HSE06 gives interstitial H near the interface of HfO2/SiO2 on Si(110) (1.8 Å into the amorphous SiO2 from interface 1, the upper (110) face of Si against SiO2, bonded to 1 O at charge +1, bonded to 1 Hf + 1 Si at charge -1) (remark: one site in one model; one charge is only metastable; the H stays a proton, with its electrons on the stack's own atoms; this method missed its lab check; includes rebonding) a vertical transition level relative to the Si valence band maximum, q = 0 → +1 of 0.14 eV, a Franck-Condon relaxation energy in charge state +1 after the vertical transition from 0 of 1.18 eV and a 1D configuration coordinate offset ΔQ, charge states +1/0 of 9.1 amu^½ Å.